{"formula": "wz-Zn₀.₆₇Mg₀.₃₃O with Si and compensating vacancies on 4.17% and 4.17% of the cation lattice sites, respectively", "case": "stress-free, one quasi-random Zn28Mg16Si2O48 cell", "xc": "r2SCAN+rVV10", "mean in-plane Born effective charge of O (plane normal to c) [e]": -1.93, "mean Z*zz of O (z ∥ c) [e]": -1.99}